First-principles data

With r2SCAN, we obtain for rhombohedral Ca1 Cs2 O6 Se2 (R-3m, rhombohedral) a magnitude of CQ(O) of 8.37 MHz and a highest O NQR frequency of 2.51 MHz. With r2SCAN, we obtain for Ag2BeSiS4 (I-4) an average atomic basin volume of silver from Bader analysis of 20.6 Å^3, an average atomic basin volume of beryllium from Bader analysis of 2.0 Å^3, an average atomic basin volume of silicon from Bader analysis of 5.8 Å^3 and an average atomic basin volume of sulfur from Bader analysis of 25.9 Å^3. With r2SCAN, we obtain for cubic Pt1 Ru1 Sc2 (Fm-3m, cubic) an unscreened intraband plasma energy of 4.04 eV, a position of the lowest plasmon resonance of 12.64 eV, a −ε′/ε″ (633 nm) of 0.56, an absorptance averaged over the solar spectrum in the opaque limit of 39 %, a daylight transmittance of a 10 nm film of 43 % and a mean imaginary part of the interband dielectric function from 800 to 2500 nm of 56. With r2SCAN+U shifted to the HSE06 gap, we obtain for MgV2O2F6 (C2) a direct optical absorption onset E_onset at 1 μm⁻¹ of 3.21 eV, a theoretical blueshift of the absorption onset from the bandgap of 0.02 eV, a direct optical absorption onset E_onset at 10 μm⁻¹ of 3.73 eV, an α at 589 nm (direct transitions only) of 0.00 per μm and an ideal solar conversion efficiency of a 0.5 micron thick PV cell without phonon-assisted absorption of 2.7 %. Calculations on tetragonal Mg4 Pd15 Sn1 (P4/mmm, tetragonal) with r2SCAN yield a ΔHf of -0.47 eV per atom. With r2SCAN, we obtain for Mn3Zr3S8 (R-3m) an elastic stiffness constant C11 of 122 GPa, an elastic stiffness constant C12 of 63.0 GPa, an elastic stiffness constant C13 of 53.1 GPa, an elastic stiffness constant C33 of 119 GPa, an elastic stiffness constant C44 of 20.8 GPa and an elastic stiffness constant C14 of 4.4 GPa. With r2SCAN, we obtain for CuInTiSe2S (Cmcm) a ΔHf of -0.85 eV per atom. Calculations on triclinic C11H11N5O5 (P-1, triclinic) with r2SCAN with spin–orbit coupling yield a spin splitting of the valence band of 0.00 meV, a linear spin-splitting coefficient for holes of 0.00 eV Å, a conduction band spin-splitting energy of 0.00 meV and a conduction-band spin-splitting constant α of 0.00 eV Å.